{"formula": "rubidium beryllium oxide Rb₂BeO₂", "sg": "Ibam", "xc": "r2SCAN", "minimum optical phonon frequency ω_min at the Γ point (imaginary modes negative) [cm⁻¹]": 44.40, "average ε_∞": 2.952, "directionally averaged long-wavelength refractive index": 1.718}
{"formula": "lutetium scandium tungsten oxide Lu₅ScWO₁₂", "sg": "P1", "xc": "r2SCAN", "calculated direct gap E_g,dir [eV]": 3.216}
{"formula": "Nb-W compound NbW", "sg": "Fd3̄m", "xc": "HSE06", "remark": "without LO-TO splitting", "highest Γ-point phonon frequency [cm⁻¹]": 258}
{"formula": "Cu2HgSnTe4", "sg": "I-42m", "xc": "r2SCAN", "mean atomic volume [Å^3/atom]": 30.3}
{"formula": "ZrSiNbN₃", "sg": "P3m1", "xc": "r2SCAN", "minimum optical phonon frequency ω_min at the Γ point (imaginary modes negative) [cm⁻¹]": 146.9}
{"formula": "cesium mercury phosphide Cs₄HgP₂", "sg": "R3̄m", "xc": "PBEsol+D3(BJ)", "minimum optical phonon frequency ω_min at the Γ point (imaginary modes negative) [cm⁻¹]": 33.70}
{"formula": "titanium vanadium molybdenum carbide Ti₆VMoC₄", "sg": "R3m", "xc": "PBEsol", "bulk modulus B_0 [GPa]": 169}
{"formula": "barium iridium oxide Ba₂IrO₆", "sg": "Fm3̄m", "xc": "LDA", "calculated E_gap [eV]": 0.00}
{"formula": "cesium rubidium lithium telluride CsRbLi₂Te₂", "sg": "P4mm", "xc": "HSE06", "mean atomic volume [Å^3/atom]": 34.1}
{"formula": "GaAlTe3", "sg": "R32", "xc": "r2SCAN+D3(BJ)", "heat of formation [eV per atom]": -0.30}
{"formula": "SrTiF6", "sg": "R-3m", "xc": "PET-MAD-S 1.6+D3(BJ) (machine-learned potential)", "bulk modulus B_0 [GPa]": 69}
{"formula": "CaIrO3-type magnesium metagermanate", "xc": "r2SCAN+D3(BJ)", "minimum optical phonon frequency ω_min at the Γ point (imaginary modes negative) [cm⁻¹]": 128.8, "average ε_∞": 3.632, "directionally averaged long-wavelength refractive index": 1.906, "experiment": "MgGeO3 (phase not stated): refractive index = 1.759 (at 589 nm, greatest principal value)"}
{"formula": "ordered Al₀.₅Ga₀.₅Se", "sg": "Cm", "xc": "LDA", "calculated E_gap [eV]": 1.38}
{"formula": "TaNbO₂I₆", "sg": "Cm", "xc": "HSE06+D3(BJ)", "remark": "doubtful", "directionally averaged hole effective mass (harmonic mean) [m_0]": 0.770}
{"formula": "Y₂SSe₂", "sg": "C2/m", "xc": "r2SCAN", "calculated E_gap [eV]": 1.76}
{"formula": "SbRh₃", "sg": "Pm3̄m", "case": "keeping the VRh₃ lattice", "xc": "LDA", "electronic DOS in a window of about ±0.2 eV centered on the Fermi energy [states/eV per atom]": 0.543, "average Fermi velocity [10⁵ m/s]": 3.648}